Simulation summary

Task: estimate the r²SCAN result for Al<sub>3</sub>Cu<sub>2</sub>Hf<sub>3</sub> [Cmcm].
Answer: mean net atomic charge of Hf from Bader analysis 1.28 e, mean net atomic charge of Cu from Bader analysis -2.26 e and mean net atomic charge of Al from Bader analysis 0.23 e